DFT results

1. orthorhombic Sr3SiCl2 in #71: PET-MAD-S 1.6 (machine-learned potential) (remark: without LO-TO splitting) top zone-centre optical mode 255 cm^-1
2. tetragonal CdZn2SeTe2 in #119: Stillinger-Weber (force field) (remark: without LO-TO splitting) top zone-centre optical mode 302 cm^-1
3. tetragonal Ti3Se2 in #139: rVV10 (remark: without LO-TO splitting) top zone-centre optical mode 312 cm^-1
4. tetragonal HfTiNbSn in #99: PET-OMat-S (machine-learned potential) (remark: without LO-TO splitting) top zone-centre optical mode 243 cm^-1